First-principles data

C17H17N3O2 (space group Pc)
functional: r2SCAN+rVV10
m*h,b: 2.7 m₀
hole effective mass at 11° from the c axis: 44 m₀

CaPtZn (space group #189)
functional: DFT-r2SCAN
interband part of Im ε(ω) at a photon energy of 3 eV: 8.2
interband part of Im ε(ω) at a photon energy of 5 eV: 4.5

W6Co6C (space group Fd-3m)
functional: DFT-r2SCAN
principal component of the electric field gradient at the tungsten site: 9.95 ×10²¹ V/m²
asymmetry parameter of the electric field gradient at W: 0.25
principal component of the electric field gradient at the carbon site: 0.00 ×10²¹ V/m²

BaCaAgF7 (space group P21/c)
functional: DFT-r2SCAN
bulk modulus B: 50 GPa